HSE06 on r2SCAN geometries gives an O atom (bonded to 3 Ga; 3.89 Å from the defect) at an O vacancy holding one H (charge +1; as H on metal; the missing O was bonded to 3 Ga; nearest metals Ga at 1.8 Å, Ga at 2.1 Å, Ga at 2.4 Å, Ga at 3.2 Å and Ga at 3.5 Å) in non-crystalline Ga<sub>2</sub>O<sub>3</sub> (remark: such values missed their lab check; a learned potential made the glass) a C_Q(¹⁷O) of 5.68 MHz. r²SCAN gives an O atom (bonded to 4 In; 3.52 Å from the defect) at interstitial H (charge +1; as a hydroxyl; nearest metals Zn at 2.3 Å, Zn at 2.4 Å, In at 2.5 Å, Zn at 2.5 Å and Zn at 2.6 Å) in a-InZnO (In:Zn = 1:2) (remark: such values missed their lab check; a learned potential made the glass) a C_Q(¹⁷O) of 1.47 MHz and an electric-field-gradient (EFG) asymmetry η of 0.71.